With LDA, we obtain for a neutral Ga antisite on the Al site (next to 2 As and 2 P) in GaAl4P2As3 (space group I-4m2) (50-atom simulation cell) a calculated largest gap near EF of 1.386 eV and a calculated electronic gap between occupied and empty levels of 1.386 eV.
With optPBE-vdW, we obtain for Ti-site Pb (14-fold site) in Ti2Ni (space group Fd-3m) (1 out of 16) a ΔE_sub of 0.32 eV.
Calculations on the (001) surface plane of Co4CuSe8 (space group F-43m) (film thickness 14.6 Å) with vdW-DF3-opt2 yield a D(E) averaged from about 0.2 eV below to about 0.2 eV above EF of 0.564 states/eV per atom.
With PET-MAD-S 1.6 (machine-learned potential), we obtain for Mg3CdZn2Te6 (space group Cm) a GH of 15.24 GPa, a VRH Young's modulus of 40.44 GPa and a Poisson's ratio (Voigt–Reuss–Hill average) of 0.327.
Calculations on Ba3CuIn (space group C2/m) with r2SCAN+SOC (remark: doubtful: it includes the strain energy of another functional's geometry) yield an E_f of -0.20 eV/atom.
Calculations on MgZnNa4Si2Se8 (space group Amm2) with PBEsol yield a cell volume per atom of 26.5 Å³ per atom.
With HSE06, we obtain for a neutral Fe antisite on the In site in Ti6FeIn2 (space group P-62m) (vs. pure elements, 27 atoms/cell) (remark: doubtful: it includes the strain energy of another functional's geometry) a formation energy of 2.13 eV.
Calculations on Ca2ZrSnN4 (space group P2/m) with PBEsol yield a calculated largest gap near EF of 0.971 eV and a calculated electronic gap between occupied and empty levels of 0.971 eV.